DFT results

compound; symmetry; method; result
Al2AuIr2FeTi2; P-4m2; r2SCAN meta-GGA; "rigidity modulus 62.0 GPa; Young's modulus 168 GPa; Poisson's ratio 0.36; calculated density 11.3 g/cm³; hydrostatic bulk modulus 195 GPa; AU 2.6"
RhPtIn; P63/mmc; r2SCAN meta-GGA; "real permittivity ε′ at 633 nm -4.6; imaginary part of the dielectric constant at a wavelength of 633 nm 22"
Mg2BaGe2; P4/nmm; r2SCAN meta-GGA; "electric field gradient (EFG) Vzz at barium nuclei 3.09 ×10²¹ V/m²; asymmetry parameter of the electric field gradient at Ba 0.00; size of the Ba NMR quadrupolar coupling CQ 17.6 MHz; highest Ba NQR frequency 8.81 MHz"
Ag5PdMg2; Pbam; r2SCAN meta-GGA; "small-sphere absorption in water over the 400–700 nm range 34 μm²/μm³; small-sphere absorption in water over the 700–1350 nm range 1.4 μm²/μm³"
K4Bi2O5; P-1; r2SCAN shifted to the HSE06 gap; "threshold energy for direct absorption of 1 per micrometer 3.83 eV; theoretical onset–gap separation (E_onset − E_gap) 0.15 eV; threshold energy for direct absorption of 10 per micrometer 4.00 eV; direct absorption coefficient at 589 nm 0.00 per μm; ideal PCE at 0.5 μm absorber thickness (direct transitions only) 0.2 %"
Y3CeRb4Te8; R-3m; r2SCAN+rVV10; theoretical energy gap 0.97 eV
InNb2Ta3; C2/m; r2SCAN meta-GGA; V/N 18.6 Å3/atom
CaHf2Zr3N6; C2/m; r2SCAN meta-GGA; "average Ca Bader charge 1.35 e; average Hf Bader charge 2.16 e; average Zr Bader charge 2.01 e; average N Bader charge -1.95 e"
Na2RbBS3; Pmmn; r2SCAN+SOC; "spin-orbit-induced spin splitting in the valence band 0.00 meV; linear spin-splitting coefficient for holes 0.00 eV Å; conduction-band spin splitting 0.00 meV; coefficient α of the linear-in-k spin splitting in the conduction band 0.00 eV Å"
CdRb2H4; Pnma; r2SCAN+SOC; "spin-orbit-induced spin splitting in the valence band 0.00 meV; linear spin-splitting coefficient for holes 0.00 eV Å; conduction-band spin splitting 0.00 meV; coefficient α of the linear-in-k spin splitting in the conduction band 0.00 eV Å"
KLi2PS4; I-42m; r2SCAN meta-GGA; V/N 21.4 Å3/atom
LaOF; Pnma; r2SCAN meta-GGA; "elastic modulus c11 192 GPa; elastic modulus c12 98.7 GPa; elastic modulus c13 76.1 GPa; elastic modulus c22 203 GPa; elastic modulus c23 82.3 GPa; elastic modulus c33 207 GPa"